orthorhombic W3MoSe8 (Pmm2, #25), -0.8% [100] uniaxial strain
functional: GFN1-xTB (tight binding)
harmonic average of the effective mass of holes over crystal directions: 0.788 m₀
energy relative to the unstrained structure: 0.652 meV per atom
uniaxial stress σ (positive in tension): -1.379 GPa

trigonal ScLuO3 (P3m1, #156)
functional: DFT (PBEsol)
remark: doubtful
harmonic average of the effective mass of holes over crystal directions: 0.772 m₀

monoclinic Pb3Sn2TiO9 (Pm, #6), (001) in-plane biaxial strain of +1.6%, no out-of-plane cell relaxation
functional: DFT (PBEsol)
remark: doubtful
harmonic average of the effective mass of holes over crystal directions: 0.927 m₀

monoclinic HfTi3O8 (C2/m, #12), (100) in-plane biaxial strain of +1%
functional: DFT (PBE)
harmonic average of the effective mass of holes over crystal directions: 2.405 m₀

Sn2GeMgO4, freestanding sheet, uniaxial Δa/a0 = -0.8%, with a the shortest lattice vector
functional: DFT (PBEsol)
harmonic average of the effective mass of holes over crystal directions: 4.663 m₀
energy relative to the unstrained structure: 0.159 meV per atom
uniaxial stress (tension positive): -0.179 N/m

monoclinic Zn4Se3Te (Cm, #8)
functional: DFT (PBE)
harmonic average of the effective mass of holes over crystal directions: 0.200 m₀

monoclinic Mo2SSe2Te (P21/m, #11), (001) in-plane biaxial strain of -1.2%
functional: PBE+D3(BJ)
harmonic average of the effective mass of holes over crystal directions: 1.338 m₀
energy relative to the unstrained structure: 3.916 meV per atom
average in-plane stress (σxx + σyy)/2 (tensile > 0): -2.461 GPa

orthorhombic Ge2SeTe (Pmn21, #31)
functional: DFT-LDA
harmonic average of the effective mass of holes over crystal directions: 0.255 m₀

triclinic K4TeO5 (P-1, #2)
functional: DFT (PBEsol)
remark: doubtful
harmonic average of the effective mass of holes over crystal directions: 4.629 m₀

tetragonal Zn4SSeTe2 (P-42m, #111)
functional: DFT (r2SCAN)
harmonic average of the effective mass of holes over crystal directions: 0.267 m₀

monoclinic Y6ScAlN8 (C2/m, #12)
functional: mBJ
harmonic average of the effective mass of holes over crystal directions: 0.465 m₀

monoclinic GeSn2N4 (Pm, #6), under 2 GPa pressure
functional: DFT (PBEsol)
remark: doubtful
harmonic average of the effective mass of holes over crystal directions: 1.824 m₀

trigonal InBN2 (P3m1, #156)
functional: SCAN
harmonic average of the effective mass of holes over crystal directions: 0.402 m₀

Y6ScInN8 (C2/m), +3% uniaxial strain along [100]
functional: DFT (r2SCAN)
harmonic average of the effective mass of holes over crystal directions: 0.543 m₀
energy relative to the unstrained structure: 11.95 meV per atom
uniaxial stress σ (positive in tension): 9.361 GPa

ZrPtS2Se2, freestanding sheet, in-plane εxx = εyy = -0.75%
functional: DFT-LDA
harmonic average of the effective mass of holes over crystal directions: 0.679 m₀
energy relative to the unstrained structure: 1.139 meV per atom
average in-plane stress (tensile positive): -0.698 N/m

trigonal Ga5InN6 (P3m1, #156), (0001) in-plane biaxial strain of +1%
functional: PBE+D3
harmonic average of the effective mass of holes over crystal directions: 0.533 m₀